Simulation summary

RPBE run on Au self-diffusion along the Σ5 (310)[001] symmetric tilt boundary in fcc Au (remark: the same calculation in r2SCAN missed its lab check) finished: Evf of Au = 0.11 eV, Au self-interstitial formation energy = 0.59 eV